DFT results

According to N12, CsYRuH6 (space group F-43m) (remark: doubtful) has a conduction-band effective mass of 2.06 m0. According to hybrid DFT (HSE06), CsKSe (space group P4/nmm, tetragonal) has an average volume per atom of 40 A^3/atom. According to hybrid DFT (HSE06), Sc2SiGeO7 (space group Cm, monoclinic) has a computed smallest direct gap of 6.629 eV. According to rSCAN, half-Heusler HfPtGe (space group F-43m) has a computed energy gap of 1.2 eV.